DFT results

With hybrid DFT (HSE06), we obtain for NaCl-type HfC (+2% (111) biaxial strain) (remark: without LO-TO splitting) a highest phonon wavenumber at q = 0 (without LO–TO splitting) of 399 cm-1.